Calculated properties

compound	space group	case	method	remark	top zone-centre optical mode [cm^-1]
AlGa₂PAs₂	P3m1, #156	+1.5% biaxial strain in the (11-20) plane, other dimensions held	GGA-PBEsol	without LO-TO splitting	398